Task: estimate the PBE+D3(BJ) result for a nanosheet of ordered Hf0.5Ti0.5SSe (Pm) (1 monolayer) (remark: doubtful).
Answer: density of states within about 0.2 eV of the Fermi level 0.091 states/eV per atom

Q: What does rigid-ion Morse (force field) give for the (100) surface of anatase-type ZrO2 (I41/amd) (10.1 Å film)?
A: The surface energy is 2.06 J/m².
In experiments on ZrO2 (monoclinic, P21/c), the mean surface energy is 3.4 J/m² (surface enthalpy, anhydrous surface, averaged over facets, calorimetry on nanoparticles).